Calculated properties

At the r2SCAN level, the (110) surface of ordered PbS₀.₅Se₀.₅ (#129) (12.3 Å thick layer) shows a valence band maximum below the vacuum level of 4.61 eV.
At the HSEsol level, the (010) surface of barium manganese fluoride (#36) (15.1 Å thick layer) (remark: not the ground state) shows a valence band maximum below the vacuum level of 5.71 eV.
At the WC level, the (010) surface of baddeleyite-type titanium dioxide (#14) (9.7 Å thick layer) shows a valence band maximum below the vacuum level of 4.14 eV. Experimentally, TiO2 (anatase, I41/amd) has an ionisation energy of 7.3 eV (valence band maximum relative to vacuum).
According to HISS, a sheet of SiBiTe3 has a valence band maximum below the vacuum level of 6.03 eV.
According to PBEsol, a sheet of HfZrSnS6 has a valence band maximum below the vacuum level of 6.56 eV.
At the r2SCAN level, a (11-20)-oriented film of BaMoF₆ (film thickness ~11 Å, plane indexed on the ordered lattice, Cl replacing the outermost F atoms) shows a valence band maximum below the vacuum level of 6.46 eV.
According to HSE06, the (010) surface of lithium zirconate (#65) (4.7 Å thick layer) has a valence band maximum below the vacuum level of 6.81 eV.
According to r²SCAN+D3(BJ)-ATM, the (010) surface of Rb₂PdO₂ (#71) (9.2 Å thick layer) has a valence band maximum below the vacuum level of 3.00 eV.